{"formula": "clean Si(100)-p(2×2) with buckled dimers", "case": "etch step (*Si)2(*SiCl)SiCl → (*Si)2SiCl2 + *Si (Cl moving from its neighbour; once the site has reacted with 1 Cl2), cell area 1.18 nm²", "xc": "transition-state theory on r2SCAN+rVV10", "remark": "this method missed its lab check on barriers", "log10 of the rate constant for crossing the barrier (in s⁻¹) at 25 °C": -17.8, "log10 of the rate constant for crossing the barrier (in s⁻¹) at 250 °C": -4.6, "log10 of the rate constant for crossing the barrier (in s⁻¹) at 600 °C": 2.4}
{"formula": "clean molybdenum (110) surface", "case": "reaction Co(C5H5)(CO)* → Co(C5H5)* + CO* (further dissociation; following CoCp(CO)2 → Co(C5H5)(CO)* + CO*; the grafted Co is bonded to three Mo of the surface), surface supercell of 1.12 nm²", "xc": "transition-state theory on r2SCAN+rVV10", "remark": "not checked against measurements", "log10 of the rate constant in s⁻¹ at 100 °C": 9.1, "log10 of the rate constant in s⁻¹ at 200 °C": 10.0, "log10 of the rate constant in s⁻¹ at 300 °C": 10.6, "log10 of the rate constant in s⁻¹ at 400 °C": 11.0}
{"formula": "Si0.5Ge0.5(100)-(2×1), with one F on each dimer atom", "case": "etch step (*Ge)SiF3 + *Ge-F → *Ge + *Ge + SiF4(g) (SiF4 leaving, with a neighbour's F; once the site has reacted with 2 F2), at a site where one Si atom starts bonded to F at 1.56, F at 1.59, F at 1.59, Ge at 2.36 Å, 1.22 nm² cell", "xc": "transition-state theory on RPBE//r2SCAN+rVV10", "remark": "r2SCAN+rVV10 missed its lab check on barriers; one random arrangement of the alloy", "log10 of the rate constant for crossing the barrier (in s⁻¹) at 25 °C": 4.7, "log10 of the rate constant for crossing the barrier (in s⁻¹) at 250 °C": 8.2, "log10 of the rate constant for crossing the barrier (in s⁻¹) at 600 °C": 10.0}
{"formula": "clean Si(001) 2×1", "case": "reaction C (adatom) + Si (top layer) → C (top layer) + Si (adatom) (an adatom's exchange into the top layer), surface supercell of 2.36 nm²", "xc": "transition-state theory on RPBE//r2SCAN+rVV10", "remark": "not checked against measurements", "log10 of the rate constant in s⁻¹ at 400 °C": 6.7, "log10 of the rate constant in s⁻¹ at 600 °C": 8.1, "log10 of the rate constant in s⁻¹ at 800 °C": 9.1, "log10 of the rate constant in s⁻¹ at 1000 °C": 9.7}
{"formula": "α-cristobalite SiO2(101) surface with 4.9 single silanols/nm²", "case": "etch step (*CH2)(*O)2SiF + HF(g) + HF(g) → (*CH2)(*O)SiF2 + *OH + HF(g) (HF breaking the Si-O back bond, with a second HF as the proton's relay; CH2 in place of one of the site's O neighbours), in-plane cell area of 1.63 nm²", "xc": "transition-state theory on RPBE//r2SCAN+rVV10", "remark": "r2SCAN+rVV10 missed its lab check on barriers; a higher saddle may lie on the way", "log10 of the rate constant in s⁻¹ for reaction from the adsorbed state at 25 °C": -18.8, "log10 of the rate constant in s⁻¹ for reaction from the adsorbed state at 250 °C": -5.7, "log10 of the rate constant in s⁻¹ for reaction from the adsorbed state at 600 °C": 1.3}
{"formula": "monoclinic HfO2(-111) with hydroxyl coverages of 2.3 OH/nm² (terminal) and 2.3 OH/nm² (bridging)", "case": "reaction O-H* + TiCl4 → O-TiCl3* + HCl (first ligand exchange), surface supercell of 1.31 nm²", "xc": "transition-state theory on ωB97M-V//r2SCAN+rVV10", "remark": "r2SCAN+rVV10 missed its lab check on barriers; a lower path may exist", "log10 of the rate constant in s⁻¹ from the adsorbed state at 100 °C": 5.9, "log10 of the rate constant in s⁻¹ from the adsorbed state at 200 °C": 7.1, "log10 of the rate constant in s⁻¹ from the adsorbed state at 300 °C": 8.0, "log10 of the rate constant in s⁻¹ from the adsorbed state at 400 °C": 8.5}
{"formula": "hydroxylated α-Al2O3(0001) with 15.3 bridging OH/nm²", "case": "reaction O-H* + O-Co(C5H5)* → (O)2Co* + CpH (later ligand exchange; following O-H* + CoCp2 → O-Co(C5H5)* + CpH; the grafted Co is bonded to one O and two OH of the surface), surface supercell of 1.37 nm²", "xc": "transition-state theory on r2SCAN+rVV10", "remark": "this method missed its lab check on barriers; a spin crossing wasn't calculated; the products lie above the transition state; the reference surface isn't in its lowest form; the surface rearranged as it relaxed", "log10 kIS→TS (k in s⁻¹, IS = start of the path) at 100 °C": -4.7, "log10 kIS→TS (k in s⁻¹, IS = start of the path) at 200 °C": -1.2, "log10 kIS→TS (k in s⁻¹, IS = start of the path) at 300 °C": 1.2, "log10 kIS→TS (k in s⁻¹, IS = start of the path) at 400 °C": 2.8}
{"formula": "Co(0001) bearing 1.2 terrace Cl per nm²", "case": "etch step *Co + *Cl → CoCl(g) (the Co is an adatom, and takes Cl from the terrace), cell area 0.84 nm²", "xc": "transition-state theory on rev-vdW-DF2//r2SCAN+rVV10", "remark": "not checked against measurements; the products lie above the transition state", "log10 of the rate constant for crossing the barrier (in s⁻¹) at 25 °C": 6.4, "log10 of the rate constant for crossing the barrier (in s⁻¹) at 250 °C": 9.2, "log10 of the rate constant for crossing the barrier (in s⁻¹) at 600 °C": 10.7}
{"formula": "H/Ge(110) at a coverage of one H on every top-layer Ge atom", "case": "etch step (*Ge)(*GeH)2GeH + H2O(g) + H2O(g) → (*Ge)(*GeH)2Ge(OH) + H2(g) + H2O(g) (H2O replacing H, with a second H2O as the proton's relay), in-plane cell area of 1.36 nm²", "xc": "transition-state theory on HSE06-D3(BJ)//r2SCAN+rVV10 with a CCSD(T) cluster correction", "remark": "r2SCAN+rVV10 missed its lab check on barriers", "log10 of the rate constant in s⁻¹ for reaction from the adsorbed state at 25 °C": -24.3, "log10 of the rate constant in s⁻¹ for reaction from the adsorbed state at 250 °C": -9.8, "log10 of the rate constant in s⁻¹ for reaction from the adsorbed state at 600 °C": -2.2}
{"formula": "otherwise clean GaAs(110) surface", "case": "reaction AsH2* → AsH* + H* (decomposition of an adsorbed fragment; the group's H moves to a surface As atom that is three or more bonds from its site, and its As atom bonds to a surface As atom that is three or more bonds from its site) at two bonded surface atoms (Ga-AsH2 and As-H), surface supercell of 1.35 nm²", "xc": "transition-state theory on HSE06-D3(BJ)//r2SCAN+rVV10", "remark": "r2SCAN+rVV10 missed its lab check on barriers; a lower path may exist", "log10 of the rate constant in s⁻¹ at 400 °C": 0.1, "log10 of the rate constant in s⁻¹ at 550 °C": 2.4, "log10 of the rate constant in s⁻¹ at 700 °C": 4.0}
{"formula": "Ru(0001) with 4.0 Cl per nm² on its terrace", "case": "etch step *RuO + *Cl → RuOCl(g) (the Ru is an adatom, and takes Cl from the terrace), 1.01 nm² cell", "xc": "transition-state theory on RPBE//r2SCAN+rVV10", "remark": "not checked against measurements; a higher saddle may lie on the way; the products lie above the transition state", "log10 of the rate constant for crossing the barrier (in s⁻¹) at 25 °C": 5.8, "log10 of the rate constant for crossing the barrier (in s⁻¹) at 250 °C": 8.8, "log10 of the rate constant for crossing the barrier (in s⁻¹) at 600 °C": 10.3}
{"formula": "otherwise clean In0.25Ga0.75N(10-10) surface", "case": "reaction H* + H* → H2(g) (recombinative desorption) at two bonded surface atoms (Ga-H and N-H), surface supercell of 1.39 nm²", "xc": "transition-state theory on rev-vdW-DF2//r2SCAN+rVV10", "remark": "r2SCAN+rVV10 missed its lab check on barriers; one random arrangement of the alloy", "log10 of the rate constant in s⁻¹ at 700 °C": 1.9, "log10 of the rate constant in s⁻¹ at 900 °C": 3.9, "log10 of the rate constant in s⁻¹ at 1100 °C": 5.3}